Calculated properties

compound	space group	system	functional	remark	result
trigonal V2MoSe4Te2	P3m1	-	r2SCAN+rVV10	-	E_f -0.64 eV per atom
TaRhAu	I4mm	-1.2% biaxial strain in the (001) plane	DFT-PBEsol	-	average volume per atom 15.8 Å³/atom
rhombohedral Ag3Cu2NiSb2	R3m	-	SevenNet-l3i5 (machine-learned potential)	-	lowest q = 0 optical phonon frequency ν_opt (minus sign if imaginary) -40.31 1/cm
hexagonal YSiGe	P6/mmm	-	DFT-PBEsol	-	average volume per atom 19.8 Å³/atom
tetragonal NbPd	P4/mmm	-	r2SCAN-L	-	E_f -0.26 eV per atom
orthorhombic Sr2IrRhZn4	Amm2	-	MS0	-	density of states within about 0.2 eV of the Fermi energy 0.497 states/eV per atom
monoclinic LiCdI3	C2/m	-1.6% uniaxial strain along [100]	HSE06+D3	-	average volume per atom 37.6 Å³/atom
rhombohedral KIrTe2	R-3m	-	LDA (VWN)	-	theoretical band gap 0.69 eV
orthorhombic SnGe3Se3Te	Amm2	-	DFT-r2SCAN	-	median photon energy of the optical transitions 1.895 eV
HgPbSe2	P-4m2	-	r2SCAN50	-	theoretical band gap 3.09 eV
monoclinic In4CdS3	P2/c	-	DFT-HSE06	doubtful: it includes the strain energy of another functional's geometry	E_f -0.29 eV per atom
Ti4InAs3	P63/mmc	-	DFT-PBEsol	-	E_f -0.71 eV per atom
MgZnAl4O8	Amm2	-	DFT-PBEsol	-	average volume per atom 8.6 Å³/atom
tetragonal Sc4ZrFe5	P4/mmm	at 6 GPa	PBEsol+DMFT	-	long-time d-shell moment in the paramagnet (maximum over sites) 1.115 μ_B; largest unscreened (instantaneous) d-shell local moment 1.987 μ_B; mass enhancement m*/m 1.883
monoclinic Ca2Al3GaSe8	Pm	-	N12	doubtful	average electron effective mass 0.61 mₑ
monoclinic Cd4ZnHgSe5Te	Cm	-3% uniaxial strain along [001]	DFT-HSE06	-	average volume per atom 28.8 Å³/atom
YPt4Ag	F-43m	-	DFT-r2SCAN	-	average volume per atom 17.8 Å³/atom
tetragonal V2NbCu3	P4/mmm	on the lattice of V2NbIr3	HSEsol	-	theoretical band gap 0.00 eV
monoclinic AgFeBr2I2	C2	-	DFT-PBEsol	-	hole eff. mass (directional harmonic avg.) 0.940 mₑ; maximum local spin moment 3.528 μ_B
monoclinic SrMg3PbN4	Cm	+1.5% uniaxial strain along [001]	DFT-PBEsol	-	average volume per atom 14.7 Å³/atom
monoclinic Ga2Al4P3As3	Pm	-1.5% biaxial strain in the (001) plane	GFN1-xTB (tight binding)	-	strain energy E_s 4.538 meV per atom; average of the two in-plane principal stresses (tension taken as positive) -2.276 GPa
tetragonal Pd2CoIn	P4/mmm	-	MS1	-	density of states within about 0.2 eV of the Fermi energy 0.371 states/eV per atom; mean magnitude of the group velocity on the Fermi surface 4.932 10⁵ m/s; near-E_F spin polarization -43.25 %; maximum local spin moment 1.903 μ_B
rhombohedral Ca2ZnSeO6	R-3	-	DFT-HSE06	-	theoretical band gap 3.34 eV
rhombohedral GePTe3	R-3	-	rev-vdW-DF2	-	mass density 5.621 g cm⁻³; average nearest-neighbor distance ⟨d_NN⟩ 2.612 Å; lattice parameter a 6.965 Å; unit-cell parameter c 20.52 Å; avg. NN distance at the P site (6 neighbors) 2.872 Å